First-principles data

When ordered WAl0.5In0.5Se4 (Cm) is calculated with PET-OMAD-S (machine-learned potential) (remark: without LO-TO splitting), the top optical phonon is 307 cm-1.